First-principles data

Task: estimate the HSE06 on r2SCAN geometries result for a Ga atom (bonded to 4 O; 3.91 Å from the defect) at an O vacancy (charge 0; the missing O was bonded to 2 Ga and 1 Zn; nearest metals Ga at 1.4 Å, Ga at 1.6 Å, Zn at 1.7 Å, Zn at 3.3 Å and Zn at 3.4 Å) in a-GaZnO (Ga:Zn = 1:5) (remark: such values missed their lab check; a learned potential made the glass).
Answer: ⁷¹Ga QCC (C_Q) -20.9 MHz

Q: What does DFT (r2SCAN) give for a Ga atom (bonded to 4 O; 3.99 Å from the defect) at interstitial H (charge +1; as a hydroxyl; nearest metals Zn at 2.3 Å, Ga at 2.4 Å, In at 2.5 Å, In at 2.8 Å and Zn at 3.0 Å) in amorphous phase of InGaZnO4 (3 K/ps quench) (remark: such values missed their lab check; a learned potential made the glass; includes a lasting rearrangement of the glass)?
A: The ⁷¹Ga QCC (C_Q) is 24.1 MHz and the quadrupolar asymmetry is 0.16.

Q: What does LAK on r2SCAN geometries give for a Ga atom (bonded to 4 O; 3.64 Å from the defect) at interstitial H (charge -1; as a hydroxyl; nearest metals Ga at 2.6 Å, Ga at 2.6 Å, Ga at 2.8 Å, Ga at 2.9 Å and Ga at 3.1 Å) in amorphous Ga2O3 (remark: such values missed their lab check; a learned potential made the glass; metals trap two of the electrons, and in HSE06 such forms are almost never as stable as charge +1; includes a lasting rearrangement of the glass)?
A: The ⁷¹Ga QCC (C_Q) is -20.7 MHz.

Task: estimate the DFT (r2SCAN) result for a Ga atom (bonded to 4 O at 1.79 to 1.90 Å) in a-In–Ga–Zn–O with cation ratio In:Ga:Zn = 1:3:2 (pristine, quenched model 7) (remark: such values missed their lab check; a learned potential made the glass).
Answer: ⁷¹Ga QCC (C_Q) -19.6 MHz and quadrupolar asymmetry 0.62

Task: estimate the r2SCAN with semicore states result for a Ga atom (bonded to 4 O at 1.80 to 1.94 Å) in a-In–Ga–Zn–O with cation ratio In:Ga:Zn = 4:2:3 (pristine, quenched model 3) (remark: such values missed their lab check; a learned potential made the glass).
Answer: ⁷¹Ga QCC (C_Q) -24.5 MHz

Task: estimate the DFT (r2SCAN) result for a Ga atom (bonded to 4 O; 2.75 Å from the defect) at interstitial H (charge -1; as a hydroxyl; nearest metals Zn at 2.5 Å, Ga at 2.8 Å, In at 2.8 Å, In at 3.0 Å and In at 3.0 Å) in a-In–Ga–Zn–O with cation ratio In:Ga:Zn = 2:1:1 (remark: such values missed their lab check; a learned potential made the glass; it may ionize in a larger cell; metals trap two of the electrons, and in HSE06 such forms are almost never as stable as charge +1).
Answer: ⁷¹Ga QCC (C_Q) -18.7 MHz and quadrupolar asymmetry 0.53

Q: What does HSE06 on r2SCAN geometries give for a Ga atom (bonded to 5 O; 3.86 Å from the defect) at interstitial H (charge -1; as a hydroxyl; nearest metals Ga at 2.3 Å, Zn at 2.4 Å, Ga at 2.5 Å, Ga at 2.6 Å and Ga at 2.7 Å) in amorphous Ga-Zn oxide (Ga:Zn = 5:1) (remark: such values missed their lab check; a learned potential made the glass; metals trap two of the electrons, and in HSE06 such forms are almost never as stable as charge +1; includes a lasting rearrangement of the glass)?
A: The ⁷¹Ga QCC (C_Q) is 16.9 MHz.

Q: What does DFT (r2SCAN) give for a Ga atom (bonded to 4 O; 2.74 Å from the defect) at interstitial H (charge -1; as H on metal; nearest metals In at 1.8 Å, Ga at 2.7 Å, In at 2.8 Å, Ga at 2.9 Å and Ga at 3.1 Å) in a-InGaO (In:Ga = 1:1) (remark: such values missed their lab check; a learned potential made the glass; usually not the lowest form at this charge)?
A: The ⁷¹Ga QCC (C_Q) is -17.8 MHz and the quadrupolar asymmetry is 0.72.